[DFT (PBEsol)] SrLi2Se2 (space group C2/c): lowest optical phonon at the zone centre (negative if imaginary) = -96.44 cm⁻¹, mean electronic relative permittivity = 4.804, long-wavelength refractive index (mean over directions) = 2.192
[SevenNet-l3i5 (machine-learned potential)] PbAl2ZrO6 (space group Amm2): lowest optical phonon at the zone centre (negative if imaginary) = 79.23 cm⁻¹
[SevenNet-l3i5 (machine-learned potential)] CaPb2Te3 (space group I4/mmm): lowest optical phonon at the zone centre (negative if imaginary) = 26.01 cm⁻¹
[SevenNet-l3i5 (machine-learned potential)] Sr2AsCl (space group R-3m): lowest optical phonon at the zone centre (negative if imaginary) = 69.19 cm⁻¹
[MACE-MPA-0 (machine-learned potential)] Mg2Y2MnS6 (space group C2/m): lowest optical phonon at the zone centre (negative if imaginary) = -64.49 cm⁻¹
[MACE-MPA-0 (machine-learned potential)] Ru3CuAl6 (space group P3m1): lowest optical phonon at the zone centre (negative if imaginary) = 73.66 cm⁻¹
[DFT (PBEsol)] InScGe2O7 (space group C2): lowest optical phonon at the zone centre (negative if imaginary) = 30.94 cm⁻¹
[SevenNet-0 (machine-learned potential)] Ca2Hf2Ni11Pd (space group I4/mmm): lowest optical phonon at the zone centre (negative if imaginary) = 79.68 cm⁻¹